Computed values

Task: estimate the PBE+D3 result for CaMg3O4 (Pm-3m).
Answer: energy of mixing from CaO and MgO in the Fm-3m structure 133.4 meV/atom